Formula & Symmetry & Functional & Magnetic moment per atom [μB/atom] \\
\hline
CdWN$_2$ & P6$_3$/mmc & r2SCAN+rVV10 & 0.00 \\